{"compound": "Sr4N2Te", "space_group": "#63", "method": "r2SCAN+rVV10", "me* (DOS) [mₑ]": 0.37, "effective density of states for electrons at T = 300 K [per cm³]": 5.6e+18, "splitting between the lowest and second-lowest conduction bands [eV]": 0.36, "hole eff. mass [mₑ]": 1.7, "hole DOS effective mass [mₑ]": 1.8, "effective density of states in the valence band at 300 K [per cm³]": 6.1e+19}
{"compound": "MnIr5", "space_group": "#8", "method": "r²SCAN", "relative change in magnetic moment per unit volumetric strain, (dM/M)/(dV/V)": 1.07, "bulk modulus B [GPa]": 305}
{"compound": "HgSnSe", "space_group": "#160", "method": "r2SCAN+rVV10", "ΔE_hull [meV per atom]": 193, "E_coh [eV/atom]": 2.43, "crystallographic density Dx [g/cm³]": 6.27, "formation energy per atom including spin-orbit coupling [eV/atom]": -0.095}
{"compound": "Eu2GeO4(CO3)", "space_group": "#2", "method": "r²SCAN", "number of 5d electrons per europium atom in filled states": 1.1, "centroid of the occupied Eu 5d PDOS (E_VBM = 0) [eV]": -3.34, "number of 4f electrons per europium atom in filled states": 6.2, "centroid of the occupied Eu 4f PDOS (E_VBM = 0) [eV]": -1.11, "number of 4s electrons per germanium atom in filled states": 0.5, "centroid of the occupied Ge 4s PDOS (E_VBM = 0) [eV]": -6.89}
{"compound": "La3Ag3Zn", "space_group": "#12", "method": "r²SCAN", "formation energy from the elements [eV/atom]": -0.3}
{"compound": "ordered W0.5Mo0.5O3", "space_group": "#14", "method": "r²SCAN", "ΔE_hull [meV per atom]": 75, "E_coh [eV/atom]": 5.95, "crystallographic density Dx [g/cm³]": 6.06, "formation energy per atom including spin-orbit coupling [eV/atom]": -2.109}
{"compound": "VFeRuAl", "space_group": "#216", "method": "r²SCAN", "ε″ (interband, 3 eV)": 28, "ε″ (interband, 5 eV)": 7.9}
{"compound": "CaAgAs", "space_group": "#186", "method": "r²SCAN", "NN Ag–As separation [angstrom]": 2.60, "NN Ca–As separation [angstrom]": 3.08}
{"compound": "CsPuTeO6", "space_group": "Imma", "method": "r²SCAN", "Pu-projected spin moment magnitude from a calculation with spin-orbit coupling [Bohr magnetons]": 2.52}
{"compound": "RbIn3Br4", "space_group": "#65", "method": "r2SCAN+rVV10", "ΔE_hull [meV per atom]": 72, "E_coh [eV/atom]": 2.83, "crystallographic density Dx [g/cm³]": 4.27}
{"compound": "LaPtCu", "space_group": "#187", "method": "r²SCAN", "formation energy from the elements [eV/atom]": -0.8}
{"compound": "C30H28S2", "space_group": "#2", "method": "r2SCAN+rVV10", "number of 2p electrons per carbon atom in filled states": 3.1, "number of 1s electrons per hydrogen atom in filled states": 0.7, "centroid of the occupied H 1s PDOS (E_VBM = 0) [eV]": -5.41, "number of 3p electrons per sulfur atom in filled states": 3.9, "centroid of the occupied S 3p PDOS (E_VBM = 0) [eV]": -4.18}
{"compound": "KLiNpCl5", "space_group": "#15", "method": "r2SCAN+rVV10", "NN Li–Cl separation [angstrom]": 2.35, "NN Np–Cl separation [angstrom]": 2.73, "NN K–Cl separation [angstrom]": 3.08}
{"compound": "LaPdZn2Al", "space_group": "#44", "method": "r²SCAN", "L* value": 81, "a* value": -1, "b* value": 1, "C* value in CIELAB color space": 2}
{"compound": "NiTaO4", "space_group": "#109", "method": "r2SCAN+U", "incompressibility [GPa]": 190}
{"compound": "Ba2PaVO6", "space_group": "#225", "method": "r²SCAN", "ΔE to next VB (same spin) [eV]": 0.00}
{"compound": "Sr5Cr2N7", "space_group": "#2", "method": "r²SCAN", "splitting of the top two valence bands [eV]": 0.75}
{"compound": "MgCoSn2V3(PO4)6", "space_group": "P1", "method": "r2SCAN+U", "cell volume per atom [Å³ per atom]": 13}
{"compound": "Ba3Sr3Pd4", "space_group": "Amm2", "method": "r²SCAN", "L* value": 76, "a* value": -6, "b* value": 5, "C* value in CIELAB color space": 8}
{"compound": "Au6GaSb2", "space_group": "C2/m", "method": "r²SCAN", "real part ε1 of the complex permittivity for 633 nm light": -18, "dielectric loss factor ε″ at 633 nm wavelength": 25}
{"compound": "MnZrSnO6", "space_group": "#102", "method": "r2SCAN+U", "G [GPa]": 104, "elastic modulus (E) [GPa]": 268, "Poisson's ratio": 0.29, "crystallographic density Dx [g/cm³]": 5.84, "bulk modulus B [GPa]": 213, "elastic anisotropy index Aᵁ": 1.5}
{"compound": "Ag3BiS3", "space_group": "#148", "method": "r²SCAN", "number of 4d electrons per silver atom in filled states": 9.8, "centroid of the occupied Ag 4d PDOS (E_VBM = 0) [eV]": -3.45, "number of 6s electrons per bismuth atom in filled states": 2.0, "centroid of the occupied Bi 6s PDOS (E_VBM = 0) [eV]": -10.32, "number of 6p electrons per bismuth atom in filled states": 2.1, "number of 3p electrons per sulfur atom in filled states": 4.9}
{"compound": "La3Y2", "space_group": "P-3m1", "method": "r²SCAN", "crystallographic density Dx [g/cm³]": 5.50}
{"compound": "LaPdGa3Ge", "space_group": "I4mm", "method": "r²SCAN", "incompressibility [GPa]": 79}
{"compound": "Ba2Au3Bi", "space_group": "Fmmm", "method": "r²SCAN", "N_5d(EF) of Ba in states/(eV·Ba atom)": 0.36, "N_5d(EF) of Au in states/(eV·Au atom)": 0.064, "N_6s(EF) of Bi in states/(eV·Bi atom)": 0.013, "N_6p(EF) of Bi in states/(eV·Bi atom)": 0.45}
{"compound": "V12Rh3Ga", "space_group": "#47", "method": "r²SCAN", "(ρλ)_max (worst transport axis) [×10⁻¹⁶ Ω m²]": 29.7}
{"compound": "BaBr2·H2O", "space_group": "#62", "method": "r²SCAN", "C44 [GPa]": 7.5, "C55 [GPa]": 9.1, "C66 [GPa]": 11.3}
{"compound": "ZrTiCoIr", "space_group": "F-43m", "method": "r²SCAN", "incompressibility [GPa]": 181}
{"compound": "NiPdGe2", "space_group": "P21/m", "method": "r²SCAN", "N_3d(EF) of Ni in states/(eV·Ni atom)": 0.49, "N_4d(EF) of Pd in states/(eV·Pd atom)": 0.16, "N_4s(EF) of Ge in states/(eV·Ge atom)": 0.075, "N_4p(EF) of Ge in states/(eV·Ge atom)": 0.27}
{"compound": "NiAsTe", "space_group": "#31", "method": "r²SCAN", "real part ε1 of the complex permittivity for 633 nm light": 3.9, "dielectric loss factor ε″ at 633 nm wavelength": 27}
{"compound": "Ta5Se8", "space_group": "#12", "method": "r²SCAN", "NN Ta–Se separation [angstrom]": 2.53}
{"compound": "HfPdAs", "space_group": "#189", "method": "r²SCAN", "N(EF) [per eV per atom]": 0.55}